Computed values

formula; method; remark; result
the gas-phase reaction [Zn(NHtBu)2]2 → 2 Zn(NHtBu)2; r²SCAN-D4//PBE0-D3(BJ); not checked against measurements; dissociation enthalpy ΔH at 298 K 155.0 kJ/mol
gas-phase reaction W2O4Cl4 → 2 WO2Cl2; ωB97M-V//PBE0-D3(BJ); not checked against measurements; ΔH_diss at 298 K 60.2 kJ/mol